- AsH3(ads) on clean Pd(111), 0.95 intact molecules per nm²: RPBE (remark: at best metastable, as a reacted form is lower in r2SCAN+rVV10) minimum As-Pd distance between adsorbate As and surface Pd 2.63 Å